* silicon, interstitial Ta, charge +1, spin 1, about C3v symmetry, nucleus: Si with 4 Si at 2.33 to 2.36 Å, 4.82 Å from the atom with the most spin, mean of 3 alike: r²SCAN on HSE06 geometries (remark: the ground state is unsure; sensitive to the k-mesh) Voronoi atomic spin population ρ 0.025 electrons
* sinoite (disilicon dinitride oxide), complex of interstitial H and an Al-on-Si substitution, charge +1, spin 1/2, about C1 symmetry, nucleus: Si with 1 O at 1.60 Å and 3 N at 1.70 to 1.77 Å, 1.77 Å from the atom with the most spin: r²SCAN on HSE06 geometries Voronoi atomic spin population ρ -0.010 electrons
* beta-silicon nitride, Ta-on-Si substitution, charge 0, spin 1/2, about Cs symmetry, nucleus: Ta with 5 N at 1.94 to 2.73 Å, part of the defect and with the most spin: PBEsol on HSE06 geometries Voronoi atomic spin population ρ 0.550 electrons
* 4H-silicon carbide, complex of a vacancy on the C sublattice and a P-on-C substitution, 4H polytype, charge +2, spin 1/2, on the quasi-cubic site of C and the quasi-cubic site of C, about C1 symmetry, nucleus: Si with 3 C at 1.83 to 1.87 Å, with the most spin: PBEsol on HSE06 geometries Voronoi atomic spin population ρ 0.179 electrons
* zircon-type hafnium silicate, silicon–oxygen divacancy, charge -3, spin 1/2, about Cs symmetry, nucleus: Si with 4 O at 1.63 Å, 2.93 Å from the atom with the most spin: DD-PBE0 on HSE06 geometries Voronoi atomic spin population ρ 0.009 electrons
* α-quartz silica in P3$_2$21, Cu-on-Si substitution, charge -1, spin 1, about C2 symmetry, nucleus: Cu with 4 O at 1.81 to 1.82 Å, part of the defect and with the most spin: DD-PBE0 on HSE06 geometries Voronoi atomic spin population ρ 1.282 electrons
* bixbyite indium(III) oxide in Ia$\bar{3}$, oxygen–indium divacancy, charge 0, spin 1/2, on the In site with 6 O at a mean 2.19 Å, about C1 symmetry, nucleus: In with 6 O at 2.13 to 2.25 Å, 2.25 Å from the atom with the most spin: hybrid DFT (HSE06) (remark: this charge is never the stable one) Voronoi atomic spin population ρ -0.006 electrons, integrated s spin density inside the atomic PAW sphere -0.003 electrons, p-projected spin magnetization within the atom's PAW sphere -0.005 electrons, atomic d spin population ρ$_d$ (PAW sphere) -0.001 electrons
* monoclinic hafnia in P2$_1$/c, Cu-on-Hf substitution, charge -1, spin 1, about C1 symmetry, nucleus: Cu with 6 O at 1.92 to 2.31 Å, part of the defect and with the most spin: hybrid DFT (HSE06) (remark: the ground state is unsure) Voronoi atomic spin population ρ 1.031 electrons, integrated s spin density inside the atomic PAW sphere -0.008 electrons, p-projected spin magnetization within the atom's PAW sphere -0.003 electrons, atomic d spin population ρ$_d$ (PAW sphere) 1.046 electrons